Calculated properties

r2SCAN+D3 predicts that SbAsBr6 [P31c, No. 159] has a net magnetization of 0.00 Bohr magnetons per atom.
r2SCAN+rVV10 predicts that WOBr4 [I4, No. 79] has an electron DOS mass of 1.49 m0, a minimum directional electron effective mass of 0.92 m0, a largest principal value of the conduction-band effective mass tensor of 5.74 m0, an interband spacing to the next-higher band at the electron band edge of 0.65 eV, a density of states effective mass of holes mdh of 7.71 m0 and a hole effective mass in the lightest direction of 2.18 m0.
r2SCAN meta-GGA predicts that Ag4TeSeS6 [Cm, No. 8] has a net magnetization of 0.00 Bohr magnetons per atom.
r2SCAN meta-GGA gives In3SnPSe3 [P3m1, No. 156] a computed Kane energy EP of the lowest direct interband transition of 2.84 eV.
Boltzmann equation in PET-MAD, on a structure that the potential relaxed and DFT didn't gives LaInS3 [Pnma, No. 62] (temperature: 300) an average lattice thermal conductivity at 300 K from the Boltzmann transport equation with a machine-learned potential of 1.66 W/(m·K), a BTE-calculated κ_latt in the direction of easiest heat flow at 300 K (ML interatomic potential) of 2.02 W/(m·K), a phonon thermal conductivity κph in the direction where it is lowest, from the Boltzmann equation with an ML potential at 300 K of 1.47 W/(m·K), an anisotropy factor κ_lat(max)/κ_lat(min) at T = 300 K from the BTE with MLIP force constants of 1.38, a mean phonon thermal conductivity κph at 300 K for isotopically pure material (Boltzmann transport, machine-learned force field) of 1.66 W/(m·K) and a mean frequency-normalised phonon linewidth at 300 K from MLIP-based Boltzmann transport of 3.7 %.
r2SCAN+rVV10 gives CsAuO [Cmcm, No. 63] an E_form of -0.90 eV atom⁻¹.
r2SCAN meta-GGA predicts that Lu3In3GeF22 [R-3, No. 148] has a net magnetization of 0.00 Bohr magnetons per atom.
DFT (PBE) gives Sr2ZnMoN4 [I-4, No. 82] a net magnetization of 0.00 Bohr magnetons per atom.
r2SCAN meta-GGA gives P5S [Imm2, No. 44] (temperature: 300) a four-phonon scattering fraction for heat-carrying modes at 300 K from the Boltzmann transport equation with r2SCAN of 9 % and a Λ at κ_cum/κL = 0.5 (r2SCAN phonon BTE, 300 K) of 92.5 nm.
rev-vdW-DF2 predicts that NaBBr4 [Cmcm, No. 63] has a V/N of 28.7 Å3/atom.
PBEsol, harmonic predicts that NaTl3Se4 [I422, No. 97] (element: Na) has a softest optical mode frequency at q = 0 in GGA-PBEsol (negative if unstable) of 26 cm^-1, a highest zone-centre vibrational frequency in PBEsol neglecting LO–TO splitting of 194 cm^-1, a lowest phonon frequency at cell-doubling q-points (PBEsol, negative if imaginary) of 20 cm^-1, a GGA-PBEsol frequency of the leading phonon instability (negative, 0 if absent) of 0 cm^-1, a maximum phonon frequency (PBEsol) of 194 cm^-1 and an average phonon wavenumber in GGA-PBEsol of 91 cm^-1.
r2SCAN meta-GGA predicts that LuSI [R-3m, No. 166] has a hole effective mass in the heaviest direction of 1.24 m0, a density of states effective mass of holes mdh of 0.88 m0, a vertical energy spacing from the valence band edge to the next band below of 0.62 eV and a minimum VB1–VB2 splitting over states near the VBM of 0.56 eV.
the Bethe-Salpeter equation (on r2SCAN's bands) gives AlAsO4 [P3121] (gap: G0W0) a BSE binding energy of the lowest singlet exciton of 1.379 eV, an energy of the first bright exciton relative to the lowest singlet exciton of 473 meV, an energy of the first non-dark singlet exciton relative to the lowest singlet of 32 meV, a total oscillator strength f_tot of the first bright exciton of 0.46 per nm³, a lowest bright exciton oscillator strength for optimally polarised light of 1.4 per nm³ and a ΔEST of 434.2 meV.
r2SCAN meta-GGA predicts that Lu2PS [R-3m, No. 166] has a lowest principal value of ρe-ph at 300 K from the r2SCAN functional of 13.24 μΩ-cm, a r2SCAN electrical resistivity anisotropy ratio (max/min) of 1.16, a phonon-limited resistivity at 77 K from the Ziman formula (r2SCAN) of 2.21 μΩ-cm, a r2SCAN relative temperature coefficient of the electron-phonon resistivity, d(ln ρ)/dT, at 300 K of 0.368 % per K, a τ_Drude (300 K, r2SCAN) of 11.4 fs and an intraband plasma energy at the r2SCAN level of 5.56 eV.
r2SCAN meta-GGA predicts that half-Heusler NbCoSb [F-43m, No. 216] has a solar absorptance of a flat surface of 53 %, a Q_LSP (−ε′/ε″) at 250 nm of 0.13, a reflectance R at λ = 250 nm of 46 %, a light transmittance τv of a layer of thickness 10 nm under daylight illumination of 12 %, a polarization-dependent reflectance difference (250 nm) of 0 points and a ratio of the two largest principal plasma energies (smaller/larger) of 1.
r2SCAN meta-GGA gives TaRh2B2 [Cc, No. 9] a current spin polarisation (positive for majority spin) of 0.0 %, a minimum plasma frequency over all directions of 1.54 eV, a ħω_p (largest principal component) of 2.86 eV, a ρλ product of 26.6 10⁻¹⁶ Ω m², a ρ × λ (best axis) of 18.3 10⁻¹⁶ Ω m² and a resistivity × electron MFP, worst axis of 49.5 10⁻¹⁶ Ω m².
r2SCAN meta-GGA predicts that Ba3Sr2Ge3 [Fmmm, No. 69] has an E_form of -0.63 eV atom⁻¹.
r2SCAN+rVV10 gives Ba2HgO3 [R-3m, No. 166] an E_form of -2.13 eV atom⁻¹.
r2SCAN+rVV10 gives Zr2CoIrBi2 [P-4m2, No. 115] a V/N of 20.9 Å3/atom.
r2SCAN meta-GGA gives G-type La2Si2O7 an E_form of -3.48 eV atom⁻¹.
HSE06 hybrid DFT gives MgTeSe [P213, No. 198] a computed min. direct gap of 2.27 eV.
HSE06 hybrid DFT predicts that LiNbWO6 [R3] has an E_form of -2.41 eV atom⁻¹.
at 0 K, r2SCAN gives Ag2HgI4 [I-4, No. 82] a largest clamped electro-optic coefficient of 14.33 pm/V, a clamped Pockels figure of merit n³r maximised over direction of 160.3 pm/V and a max. n³r^S/ε (ε parallel to the field) of 18.32 pm/V.
HSE06 hybrid DFT gives CsGaF3 [P-3m1, No. 164] a computed bandgap of 6.29 eV.